Computed values

1. monoclinic MoSrF6 (C2/m): r²SCAN (remark: doubtful: it relaxed to a cell whose proportions differ from the given one's by over 8%) lowest optical phonon at the zone centre (negative if imaginary) -1255 cm⁻¹
2. hexagonal germanium(IV) selenide (P63mc): optPBE-vdW volume 24.2 Å³/atom
3. cubic BiCaAu: PBEsol+SOC (remark: without LO-TO splitting) highest zone-center phonon frequency 176 cm-1
4. WAu6Sn (P4/mmm): PBEsol density of states within about 0.2 eV of the Fermi level 0.775 states/eV per atom, shear modulus (Hill average) 18.77 GPa, Young's modulus (Hill average) 54.14 GPa, elastic constant C11 187.7 GPa, elastic constant C12 138.7 GPa, elastic constant C13 150.0 GPa
5. Ni2GaAl (Fm-3m): PET-OMat-S (machine-learned potential) formation energy -0.51 eV/atom
6. orthorhombic ordered Ga0.25Al0.75Sb0.25As0.75 (Pmm2): r²SCAN (remark: doubtful) hole mass (harmonic mean over directions) 0.330 m_e
7. tetragonal ordered In0.5Al0.5P0.25As0.75 (P-4m2): PBEsol bulk modulus 67 GPa
8. tetragonal Ag2BaSiSe4 (I-42m): PBEsol+D3(BJ) computed smallest direct gap 1.091 eV
9. rhombohedral Al5In2Sb4As3 (R3m), at 2 gigapascals: HSE06 volume 27.2 Å³/atom
10. orthorhombic V4C3 (Cmmm): HSE06 density of states within about 0.2 eV of the Fermi level 0.418 states/eV per atom
11. Cu3Te2 (P4mm): HSE06 computed band gap 0.00 eV
12. zinc monoxide, shear strain of +6.75% between the [0001] and [1-100] directions: HSEsol computed band gap 2.31 eV; vs lab value: unstrained ZnO (wurtzite, P63mc): band gap = 3.4 eV (300 K)